## amorphous Al2O3 with 7.2 OH per nm², reaction C6H6N* + H2 → aniline + H* at a full inhibitor layer of aniline (bound by aniline + OH* → C6H6N* + H2O; 4.5 per nm²), 1.11 nm² cell
r²SCAN+rVV10 results
remark: one patch of a glass that a learned potential made; the slab has a lower form
d(H–Al) of the new bond in the product: 1.68 Å